DFT results

[r2SCAN+rVV10] Sb2Po2S in R-3m: states at Fermi level with spin-orbit coupling = 0.003 per eV per atom